Relaxed structures from a DFT study of Fe on Ga's site at the Ga core of the 90° Shockley partial in GaSb (F-43m)

They can include metastable forms and reference structures, such as a clean host or a free molecule. Learned potentials proposed many of the starting structures, and made any amorphous part.

The defect in the dipole's cell (FeGa287Sb288, net moment 3 μB), relaxed in r2SCAN:
576
Lattice="21.2393 -21.3152 0.0118 23.7565 21.3152 -0.032 0 0 17.3492" pbc="T T T"
Sb 22.134 -18.205 0.033
Ga 24.606 -17.299 0.035
Sb 16.977 -14.647 0.02
Sb 24.49 -14.644 0.021
Ga 19.487 -13.756 0.022
Ga 26.951 -13.701 0.017
Sb 11.885 -11.104 0.03
Sb 19.447 -11.094 0.011
Sb 26.919 -11.061 0.002
Ga 21.955 -10.208 0.008
Sb 21.987 -7.548 -0.001
Ga 24.492 -6.65 -0.004
Ga 31.923 -6.694 0.011
Ga 9.385 -6.539 0.033
Sb 31.971 -4.044 0.01
Sb 9.386 -3.844 0.041
Ga 4.189 -3.091 0.043
Sb 38.353 3.058 0.012
Sb 8.217 3.23 0.013
Ga 25.354 4.019 -0.012
Ga 40.852 4.01 0.002
Sb 17.997 6.611 -0.011
Sb 33.092 6.603 0.027
Sb 25.49 6.678 -0.007
Ga 20.491 7.521 -0.013
Ga 35.626 7.517 0.001
Ga 28.018 7.566 0.002
Sb 20.553 10.179 -0.003
Sb 28.081 10.236 0.002
Ga 15.61 11.048 0.021
Ga 23.044 11.094 -0.008
Ga 30.605 11.137 0.02
Sb 23.032 13.755 -0.006
Sb 30.62 13.822 0.008
Ga 18.063 14.572 -0.015
Ga 25.529 14.659 -0.003
Sb 25.443 17.319 -0.003
Ga 20.418 18.18 -0.008
Ga 1.279 0.456 0.067
Ga 33.065 3.909 0.07
Sb 15.591 13.684 0.065
Ga 34.474 -3.26 0.188
Sb 3.842 -0.433 0.156
Ga 8.908 0.65 0.206
Sb 34.994 -0.681 0.698
Fe 10.941 0.584 1.711
Sb 37.634 -0.658 1.926
Sb 30.622 -11.067 2.149
Ga 13.188 -6.592 2.123
Sb 13.243 -3.92 2.076
Ga 15.823 -3.083 2.125
Sb 31.1 -0.494 2.115
Sb 16.108 -0.433 2.074
Sb 23.703 -0.445 2.133
Ga 18.677 0.426 2.106
Ga 26.257 0.465 2.082
Sb 11.666 3.104 2.116
Sb 19.067 3.071 2.137
Sb 26.613 3.11 2.141
Ga 14.134 3.999 2.127
Ga 21.58 3.985 2.14
Sb 14.287 6.647 2.15
Ga 9.41 7.627 2.116
Sb 18.397 -18.198 2.191
Ga 20.886 -17.295 2.199
Sb 20.756 -14.644 2.187
Sb 28.181 -14.576 2.181
Ga 15.66 -13.807 2.189
Ga 23.247 -13.754 2.188
Sb 15.655 -11.121 2.179
Sb 23.204 -11.099 2.174
Ga 33.127 -10.277 2.156
Ga 10.623 -10.17 2.201
Ga 18.179 -10.219 2.182
Ga 25.69 -10.194 2.175
Sb 33.119 -7.653 2.16
Sb 10.647 -7.474 2.2
Sb 18.217 -7.547 2.179
Sb 25.717 -7.543 2.164
Ga 20.743 -6.664 2.169
Ga 28.21 -6.662 2.158
Sb 20.861 -4.001 2.167
Sb 28.304 -4.007 2.155
Sb 5.529 -3.931 2.207
Ga 38.016 -3.272 2.17
Ga 30.8 -3.151 2.182
Ga 23.385 -3.095 2.154
Ga 8.059 -2.976 2.242
Ga 42.537 0.469 2.153
Sb 4.598 3.116 2.199
Ga 36.935 3.853 2.173
Ga 29.189 3.97 2.155
Ga 7.012 4.11 2.188
Sb 21.729 6.643 2.152
Sb 29.284 6.645 2.161
Sb 36.884 6.562 2.163
Ga 16.779 7.502 2.158
Ga 31.832 7.504 2.208
Ga 24.234 7.56 2.157
Sb 16.831 10.149 2.179
Sb 24.302 10.222 2.162
Sb 31.867 10.2 2.185
Ga 19.308 11.06 2.163
Ga 26.812 11.127 2.165
Sb 19.292 13.713 2.167
Sb 26.816 13.795 2.165
Ga 21.767 14.624 2.162
Ga 29.332 14.711 2.174
Sb 21.67 17.28 2.156
Ga 24.142 18.19 2.159
Sb 23.805 20.85 2.179
Ga 35.596 -6.813 2.273
Ga 5.2 0.495 2.281
Sb 34.283 3.01 2.293
Sb 35.57 -4.183 2.376
Sb 7.867 -0.304 2.522
Ga 33.548 0.445 2.609
Sb 12.378 -0.359 3.836
Ga 38.671 0.447 4.209
Ga 29.864 0.451 4.234
Sb 19.452 -11.109 4.343
Sb 26.903 -11.1 4.346
Ga 14.4 -10.183 4.343
Ga 21.958 -10.218 4.342
Ga 29.385 -10.232 4.327
Sb 21.993 -7.559 4.33
Sb 29.383 -7.603 4.328
Sb 14.423 -7.496 4.322
Ga 31.887 -6.843 4.33
Ga 24.493 -6.654 4.33
Ga 16.96 -6.617 4.34
Sb 31.888 -4.227 4.326
Sb 24.607 -3.998 4.318
Sb 17.042 -3.942 4.34
Ga 19.604 -3.093 4.324
Ga 27.11 -3.1 4.318
Ga 12.039 -2.964 4.266
Sb 41.249 -0.47 4.258
Sb 19.859 -0.438 4.326
Sb 27.372 -0.447 4.288
Ga 14.912 0.418 4.276
Ga 1.297 0.459 4.339
Ga 22.441 0.451 4.302
Sb 15.362 3.069 4.266
Sb 22.816 3.097 4.304
Sb 38.323 3.09 4.326
Ga 17.858 3.96 4.304
Ga 25.353 4.002 4.305
Ga 40.849 3.995 4.319
Ga 10.614 4.201 4.265
Sb 17.999 6.617 4.324
Sb 25.489 6.667 4.317
Sb 10.617 6.805 4.297
Ga 20.492 7.519 4.32
Ga 35.626 7.5 4.342
Ga 13.114 7.586 4.317
Ga 28.018 7.558 4.322
Sb 13.12 10.213 4.329
Sb 20.551 10.174 4.326
Sb 28.079 10.231 4.329
Ga 23.039 11.09 4.33
Ga 30.604 11.137 4.343
Sb 23.024 13.748 4.33
Sb 30.622 13.824 4.341
Ga 18.062 14.59 4.344
Ga 25.518 14.646 4.329
Sb 25.42 17.304 4.326
Ga 20.426 18.194 4.32
Sb 22.134 -18.208 4.367
Ga 24.605 -17.302 4.383
Sb 16.974 -14.662 4.352
Sb 24.483 -14.652 4.359
Ga 19.485 -13.77 4.353
Ga 26.951 -13.741 4.365
Sb 11.883 -11.116 4.363
Ga 9.389 -6.52 4.378
Sb 39.231 -4.076 4.363
Sb 9.413 -3.818 4.395
Ga 4.157 -3.108 4.36
Sb 3.826 -0.445 4.368
Sb 30.421 3.066 4.352
Sb 8.174 3.261 4.388
Sb 33.085 6.591 4.409
Ga 15.618 11.025 4.356
Sb 15.611 13.653 4.401
Ga 34.299 -3.285 4.541
Ga 33.048 3.896 4.467
Ga 8.791 0.717 4.869
Sb 33.806 -0.692 5.065
Ga 11.062 0.661 5.85
Sb 31.149 -0.662 6.254
Sb 37.682 -0.507 6.442
Ga 42.524 0.448 6.431
Sb 11.779 3.179 6.388
Sb 18.367 -18.216 6.524
Ga 20.864 -17.317 6.534
Sb 20.744 -14.661 6.526
Ga 15.708 -13.76 6.521
Ga 23.237 -13.769 6.529
Sb 15.681 -11.092 6.504
Sb 23.193 -11.113 6.515
Sb 30.619 -11.068 6.503
Ga 33.119 -10.255 6.512
Ga 10.622 -10.182 6.533
Ga 18.2 -10.206 6.506
Ga 25.678 -10.209 6.513
Sb 25.7 -7.561 6.503
Sb 33.116 -7.626 6.524
Sb 10.636 -7.488 6.54
Sb 18.236 -7.543 6.489
Ga 20.756 -6.658 6.493
Ga 28.192 -6.696 6.498
Ga 13.169 -6.57 6.5
Sb 28.256 -4.054 6.494
Sb 5.438 -4.009 6.532
Sb 20.875 -3.999 6.474
Sb 13.211 -3.882 6.487
Ga 30.748 -3.264 6.473
Ga 37.977 -3.173 6.512
Ga 7.93 -3.061 6.541
Ga 23.396 -3.094 6.481
Ga 15.792 -3.017 6.527
Sb 23.696 -0.443 6.459
Ga 18.584 0.44 6.512
Ga 26.216 0.482 6.462
Sb 19.077 3.078 6.474
Sb 26.586 3.123 6.485
Ga 14.264 4.013 6.457
Ga 21.593 3.98 6.473
Ga 29.144 4.005 6.487
Ga 37.041 3.981 6.534
Sb 21.731 6.641 6.487
Sb 36.95 6.649 6.509
Sb 14.315 6.659 6.473
Sb 29.264 6.668 6.502
Ga 16.801 7.522 6.498
Ga 24.237 7.542 6.488
Ga 31.805 7.54 6.543
Ga 9.4 7.619 6.482
Sb 16.841 10.164 6.524
Sb 24.292 10.202 6.496
Sb 31.854 10.219 6.521
Ga 19.324 11.056 6.497
Ga 26.799 11.092 6.499
Sb 19.309 13.702 6.498
Sb 26.779 13.754 6.5
Ga 21.775 14.642 6.497
Ga 29.285 14.647 6.504
Sb 21.679 17.301 6.493
Ga 24.154 18.205 6.497
Sb 23.842 20.868 6.481
Sb 28.172 -14.595 6.552
Ga 35.604 -6.804 6.575
Sb 35.578 -4.172 6.646
Sb 15.961 -0.35 6.616
Ga 4.851 0.452 6.615
Sb 4.579 3.113 6.55
Sb 34.516 3.059 6.638
Ga 7.012 4.085 6.574
Sb 7.316 -0.454 6.719
Ga 35.249 0.489 6.947
Sb 11.044 -0.43 8.293
Ga 30.118 0.456 8.532
Sb 14.451 -7.532 8.64
Sb 17.106 -3.995 8.632
Ga 19.65 -3.109 8.645
Ga 11.725 -3.023 8.567
Sb 19.97 -0.46 8.6
Sb 41.42 -0.468 8.646
Sb 27.526 -0.444 8.568
Ga 38.927 0.429 8.563
Ga 22.488 0.457 8.615
Sb 22.823 3.103 8.647
Sb 30.454 3.097 8.63
Ga 10.671 4.1 8.588
Sb 10.633 6.727 8.626
Ga 13.121 7.559 8.642
Sb 22.115 -18.213 8.712
Ga 24.585 -17.307 8.72
Sb 16.979 -14.656 8.693
Sb 24.483 -14.65 8.703
Ga 19.488 -13.763 8.695
Ga 26.945 -13.71 8.706
Sb 11.882 -11.107 8.705
Sb 19.451 -11.102 8.679
Sb 26.917 -11.067 8.686
Ga 14.408 -10.209 8.673
Ga 21.956 -10.209 8.68
Ga 29.402 -10.18 8.667
Sb 21.991 -7.549 8.666
Sb 29.426 -7.539 8.672
Ga 16.987 -6.656 8.657
Ga 31.924 -6.696 8.684
Ga 9.309 -6.629 8.709
Ga 24.493 -6.644 8.667
Sb 39.226 -4.102 8.658
Sb 9.224 -3.965 8.721
Sb 24.611 -3.984 8.654
Sb 31.974 -4.045 8.685
Ga 4.162 -3.105 8.717
Ga 27.119 -3.085 8.656
Ga 1.242 0.446 8.748
Sb 8.26 3.104 8.693
Sb 38.353 3.054 8.688
Sb 15.496 3.233 8.65
Ga 33.062 3.908 8.743
Ga 25.35 4.012 8.655
Ga 40.853 4.002 8.677
Ga 17.972 4.052 8.65
Sb 33.088 6.601 8.701
Sb 18.053 6.685 8.666
Sb 25.481 6.668 8.664
Ga 28.007 7.547 8.674
Ga 35.624 7.513 8.676
Ga 20.536 7.563 8.661
Sb 13.123 10.186 8.653
Sb 20.571 10.21 8.671
Sb 28.057 10.21 8.676
Ga 15.609 11.046 8.693
Ga 23.058 11.108 8.666
Ga 30.577 11.093 8.694
Sb 15.592 13.683 8.738
Sb 23.031 13.763 8.669
Sb 30.56 13.763 8.683
Ga 18.066 14.573 8.659
Ga 25.523 14.655 8.673
Sb 25.424 17.312 8.673
Ga 20.426 18.18 8.667
Sb 3.781 -0.452 8.833
Ga 8.584 0.422 8.848
Ga 34.477 -3.26 8.862
Ga 14.913 0.67 8.933
Sb 34.997 -0.681 9.374
Ga 12.664 0.673 10.024
Sb 37.639 -0.659 10.601
Sb 13.245 -3.876 10.681
Ga 26.264 0.469 10.744
Sb 11.868 3.159 10.718
Sb 15.659 -11.131 10.843
Sb 23.201 -11.098 10.849
Sb 30.62 -11.081 10.823
Ga 33.123 -10.279 10.828
Ga 18.183 -10.229 10.847
Ga 25.684 -10.185 10.848
Sb 33.118 -7.654 10.835
Sb 18.227 -7.559 10.832
Sb 25.713 -7.535 10.838
Ga 20.749 -6.666 10.833
Ga 28.206 -6.651 10.834
Ga 13.186 -6.565 10.772
Sb 20.878 -4.003 10.819
Sb 28.299 -3.998 10.829
Ga 38.017 -3.274 10.846
Ga 15.87 -3.061 10.783
Ga 23.397 -3.09 10.82
Sb 31.092 -0.491 10.786
Sb 16.418 -0.442 10.8
Sb 23.716 -0.44 10.78
Ga 18.901 0.443 10.816
Ga 42.545 0.465 10.846
Sb 19.128 3.1 10.821
Sb 26.611 3.114 10.815
Ga 36.933 3.85 10.848
Ga 7.032 4.044 10.831
Ga 21.623 4.001 10.825
Ga 29.187 3.971 10.83
Ga 14.278 4.146 10.791
Sb 29.282 6.645 10.836
Sb 36.882 6.559 10.838
Sb 21.751 6.656 10.83
Sb 14.344 6.757 10.833
Ga 9.404 7.608 10.783
Ga 16.838 7.561 10.837
Ga 24.249 7.564 10.835
Sb 24.302 10.223 10.839
Ga 19.332 11.088 10.842
Ga 26.809 11.118 10.844
Sb 19.302 13.734 10.845
Sb 26.798 13.781 10.845
Ga 21.777 14.637 10.842
Sb 21.675 17.29 10.837
Ga 24.147 18.195 10.846
Sb 18.391 -18.203 10.871
Ga 20.878 -17.3 10.88
Sb 20.753 -14.648 10.865
Sb 28.186 -14.625 10.85
Ga 15.66 -13.815 10.859
Ga 23.242 -13.755 10.865
Ga 10.625 -10.17 10.878
Sb 10.644 -7.472 10.868
Ga 35.595 -6.816 10.948
Sb 5.477 -3.966 10.893
Ga 30.798 -3.15 10.855
Ga 7.985 -3.02 10.938
Sb 4.596 3.098 10.872
Ga 31.831 7.503 10.884
Sb 16.855 10.193 10.857
Sb 31.867 10.199 10.861
Ga 29.308 14.684 10.857
Sb 23.818 20.854 10.888
Ga 5.109 0.458 10.982
Sb 34.279 3.01 10.967
Sb 35.571 -4.184 11.051
Sb 7.699 -0.361 11.196
Ga 33.542 0.445 11.279
Sb 12.711 -0.381 12.522
Ga 12.114 -2.978 12.905
Sb 41.246 -0.469 12.942
Ga 15.197 0.417 12.949
Ga 38.668 0.447 12.887
Ga 29.857 0.452 12.909
Sb 15.418 3.094 12.934
Ga 10.651 4.129 12.903
Sb 10.642 6.755 12.932
Sb 22.135 -18.209 13.047
Ga 24.606 -17.307 13.049
Sb 16.972 -14.662 13.027
Sb 24.483 -14.656 13.033
Ga 19.483 -13.768 13.028
Ga 26.951 -13.744 13.016
Sb 11.885 -11.115 13.038
Sb 19.45 -11.108 13.017
Sb 26.902 -11.101 13.009
Ga 14.404 -10.19 13
Ga 21.955 -10.215 13.015
Ga 29.383 -10.231 12.994
Sb 21.99 -7.556 13.003
Sb 29.38 -7.602 12.999
Sb 14.435 -7.505 12.961
Ga 31.884 -6.843 13.004
Ga 16.979 -6.648 12.996
Ga 24.489 -6.647 13.004
Ga 9.409 -6.495 13.048
Sb 31.885 -4.226 13
Sb 39.231 -4.074 13.042
Sb 17.09 -3.983 12.973
Sb 24.605 -3.991 12.992
Ga 19.647 -3.107 12.987
Ga 27.108 -3.093 12.994
Sb 20.018 -0.46 13.017
Sb 27.362 -0.44 12.965
Ga 22.549 0.455 12.994
Sb 22.841 3.108 12.995
Sb 30.418 3.068 13.028
Sb 38.32 3.089 13.003
Sb 8.21 3.202 13.034
Ga 17.9 3.981 12.983
Ga 25.37 4.012 12.991
Ga 40.846 3.995 12.997
Sb 18.025 6.636 13.003
Sb 25.501 6.676 12.999
Ga 20.514 7.532 12.998
Ga 35.625 7.5 13.018
Ga 13.117 7.607 12.996
Ga 28.027 7.567 13.002
Sb 13.116 10.229 13.008
Sb 20.562 10.185 13.004
Sb 28.088 10.241 13.007
Ga 15.619 11.03 13.035
Ga 23.049 11.097 13.009
Ga 30.614 11.15 13.02
Sb 23.029 13.755 13.011
Sb 30.638 13.84 13.017
Ga 18.062 14.593 13.023
Ga 25.523 14.651 13.014
Sb 25.425 17.308 13.015
Ga 20.426 18.195 13.001
Sb 9.447 -3.783 13.058
Ga 4.162 -3.105 13.061
Sb 3.853 -0.441 13.128
Ga 1.318 0.459 13.063
Ga 33.045 3.896 13.143
Sb 33.084 6.592 13.086
Sb 15.61 13.658 13.08
Ga 34.296 -3.285 13.215
Ga 8.894 0.651 13.458
Sb 33.798 -0.692 13.738
Ga 11.216 0.663 14.418
Sb 31.143 -0.663 14.929
Ga 13.205 -6.603 15.148
Sb 13.287 -3.929 15.118
Ga 30.744 -3.265 15.148
Sb 37.672 -0.507 15.116
Ga 42.518 0.453 15.116
Sb 11.768 3.203 15.076
Ga 14.251 4.025 15.096
Sb 14.316 6.668 15.144
Ga 9.419 7.604 15.119
Sb 18.369 -18.21 15.202
Ga 20.867 -17.311 15.211
Sb 20.743 -14.655 15.203
Sb 28.18 -14.576 15.199
Ga 15.706 -13.754 15.194
Ga 23.237 -13.765 15.2
Sb 15.679 -11.086 15.175
Sb 23.19 -11.108 15.188
Sb 30.626 -11.079 15.159
Ga 10.629 -10.17 15.208
Ga 18.199 -10.208 15.183
Ga 25.677 -10.208 15.178
Ga 33.119 -10.248 15.193
Sb 25.697 -7.559 15.174
Sb 33.114 -7.621 15.201
Sb 10.659 -7.471 15.207
Sb 18.235 -7.547 15.167
Ga 20.756 -6.663 15.171
Ga 28.189 -6.696 15.17
Sb 28.251 -4.054 15.169
Sb 5.499 -3.967 15.216
Sb 20.879 -4.005 15.16
Ga 37.973 -3.172 15.188
Ga 15.865 -3.092 15.158
Ga 23.401 -3.096 15.165
Ga 8.013 -3.019 15.241
Sb 16.198 -0.444 15.206
Sb 23.724 -0.446 15.176
Ga 18.752 0.433 15.177
Ga 26.236 0.485 15.161
Sb 4.603 3.118 15.212
Sb 19.084 3.081 15.161
Sb 26.595 3.127 15.17
Ga 21.599 3.988 15.163
Ga 29.151 4.01 15.168
Ga 37.039 3.983 15.208
Ga 7.023 4.112 15.188
Sb 21.738 6.647 15.169
Sb 36.95 6.65 15.184
Sb 29.271 6.674 15.181
Ga 16.803 7.522 15.171
Ga 31.811 7.548 15.222
Ga 24.245 7.553 15.169
Sb 16.842 10.164 15.202
Sb 24.304 10.214 15.175
Sb 31.863 10.231 15.198
Ga 19.324 11.055 15.173
Ga 26.814 11.112 15.178
Sb 19.31 13.702 15.176
Sb 26.807 13.777 15.179
Ga 21.775 14.642 15.176
Ga 29.319 14.683 15.185
Sb 21.679 17.301 15.173
Ga 24.154 18.207 15.181
Sb 23.835 20.869 15.176
Ga 35.602 -6.802 15.252
Sb 35.574 -4.171 15.322
Ga 5.014 0.47 15.337
Sb 34.515 3.06 15.313
Sb 7.557 -0.385 15.491
Ga 35.241 0.489 15.62
Sb 12.066 -0.298 16.879
Ga 11.971 -2.958 17.244
Ga 38.914 0.432 17.235
Ga 30.125 0.454 17.213
Ga 14.412 -10.207 17.35
Ga 29.409 -10.189 17.33
Sb 14.452 -7.534 17.323
Sb 29.428 -7.546 17.339
Ga 16.989 -6.663 17.341
Sb 39.221 -4.103 17.332
Sb 17.103 -4.004 17.331
Sb 24.608 -3.99 17.34
Ga 19.647 -3.12 17.332
Ga 27.118 -3.09 17.336
Sb 19.966 -0.47 17.333
Sb 41.401 -0.47 17.317
Sb 27.535 -0.449 17.26
Ga 14.758 0.471 17.263
Ga 22.486 0.455 17.325
Sb 15.326 3.095 17.304
Sb 22.824 3.103 17.331
Sb 30.459 3.095 17.307
Ga 17.848 3.953 17.324
Ga 10.651 4.158 17.291
Sb 10.637 6.772 17.292
Ga 13.129 7.563 17.32
Sb 13.129 10.189 17.331
